Simulation summary

crystal  space group  system  method  optical dielectric constant ε∞ with the gap opened to match HSE06  static dielectric constant with the band gap corrected to the HSE06 value
HgBeTe2  I-42d  carriers: electrons  PBEsol, with the gap widened to HSE06's  9.0  13.7